| crystal | symmetry | system | method | remark | substitution energy E_sub [eV] |
|---|---|---|---|---|---|
| HfTi₃Si₈ | #21 | Zr_Ti (site 2 of 2), 1 in 6 | DFT (r2SCAN) | doubtful: it includes the strain energy of another functional's geometry | 0.1 |